First-principles data

Formula  Case  Theory  Remark  Result
amorphous gallium zinc oxide with an atomic Ga:Zn ratio of 5:1  Ga atom (neighbours O at 1.80, 1.82 and 1.83 Å; H at 1.58 Å; nearest metal Ga at 3.06 Å; 1.58 Å from the defect) at an O vacancy with one H 4.0 Å away (charge +1; as H on metal; the missing O was bonded to 3 Ga; the metals nearest to the vacant site are Ga at 1.7 Å, Ga at 2.1 Å, Ga at 2.4 Å, Ga at 3.0 Å and Ga at 3.4 Å)  r2SCAN meta-GGA  such values missed their lab check; a learned potential made the glass; includes a lasting rearrangement of the glass  ⁷¹Ga QCC (C_Q) 11.8 MHz; EFG asymmetry parameter η 0.50
a-In–Ga–Zn–O with cation ratio In:Ga:Zn = 1:4:1  Ga atom (bonded to 4 O at 1.84 to 1.85 Å), defect-free, quenched sample 4  r²SCAN with semicore states  such values missed their lab check; a learned potential made the glass  ⁷¹Ga QCC (C_Q) 11.9 MHz
melt-quenched amorphous InGaZnO4 (quench rate 3 K/ps)  Ga atom (bonded to 4 O; to 5 O without the defect; 3.20 Å from the defect) at an O vacancy holding one H (charge -1; as H on metal; the missing O was bonded to 1 In, 1 Ga and 2 Zn; nearest metals Zn at 1.3 Å, Ga at 1.9 Å, Zn at 1.9 Å, In at 2.6 Å and Ga at 3.2 Å)  LAK on r²SCAN geometries  such values missed their lab check; a learned potential made the glass; it may ionize in a larger cell; metals trap two of the electrons, and in HSE06 such forms are almost never as stable as charge +1  ⁷¹Ga QCC (C_Q) -17.5 MHz
amorphous In-Ga oxide (In:Ga = 1:2)  Ga atom (bonded to 5 O; 3.44 Å from the defect) at interstitial H (charge -1; as H on metal; nearest metals Ga at 1.7 Å, Ga at 1.9 Å, In at 3.3 Å, Ga at 3.4 Å and Ga at 3.4 Å)  HSE06 on r²SCAN geometries  such values missed their lab check; a learned potential made the glass; usually not the lowest form at this charge  ⁷¹Ga QCC (C_Q) -16.1 MHz
non-crystalline Ga2O3  Ga atom (bonded to 4 O; to 5 O without the defect; 2.74 Å from the defect) at interstitial H (charge -1; as H on metal; nearest metals Ga at 1.5 Å, Ga at 2.2 Å, Ga at 2.7 Å, Ga at 2.8 Å and Ga at 2.9 Å)  HSE06 on r²SCAN geometries  such values missed their lab check; a learned potential made the glass; usually not the lowest form at this charge  ⁷¹Ga QCC (C_Q) -19.1 MHz
amorphous indium gallium oxide with an atomic In:Ga ratio of 2:1  Ga atom (bonded to 4 O at 1.81 to 1.87 Å), defect-free, quenched sample 6  r²SCAN with semicore states  such values missed their lab check; a learned potential made the glass  ⁷¹Ga QCC (C_Q) 16.8 MHz
a-In–Ga–Zn–O with cation ratio In:Ga:Zn = 1:3:2  Ga atom (bonded to 4 O at 1.83 to 1.89 Å) (the higher in coupling of 2 such), defect-free, quenched sample 8  r²SCAN with semicore states  such values missed their lab check; a learned potential made the glass  ⁷¹Ga QCC (C_Q) 14.4 MHz
amorphous In-Ga-Zn oxide (In:Ga:Zn = 3:2:1)  Ga atom (bonded to 4 O; 3.96 Å from the defect) at interstitial H (charge -1; as H on metal; nearest metals Zn at 1.6 Å, In at 1.9 Å, In at 2.8 Å, Ga at 3.1 Å and In at 3.4 Å)  LAK on r²SCAN geometries  such values missed their lab check; a learned potential made the glass; usually not the lowest form at this charge; includes a lasting rearrangement of the glass  ⁷¹Ga QCC (C_Q) 16.4 MHz